| Compound | Symmetry | Method | Highest phonon frequency ω$_{max}$ [cm-1] | Highest long-wavelength LO phonon frequency ω$_{LO}$ [cm-1] | Average phonon wavenumber [cm-1] | Debye temperature from the mean phonon frequency [K] | Largest gap in the phonon spectrum [cm-1] | Zero-point vibrational energy [meV per atom] |
|---|---|---|---|---|---|---|---|---|
| K$_{2}$AgSb | Cmcm | r2SCAN+rVV10 | 203 | 203 | 95 | 183 | 13 | 17.7 |